- gaseous ScCl3(PMe3)⁻, doublet, anion of: trichloro(trimethylphosphine)scandium: ωB97X-D3(BJ) highest Hirshfeld atomic spin density on any Cl atom 0.03, sum of Hirshfeld atomic spin populations over the PMe3 ligand 0.13
- gaseous WCl5(OtBu)⁺, doublet, cation of: (tert-butoxo)pentachlorotungsten: ωB97X-D3(BJ) (remark: the ion is at best metastable) highest Hirshfeld atomic spin density on any Cl atom 0.54, Hirshfeld spin population of the tert-butoxy group 0.00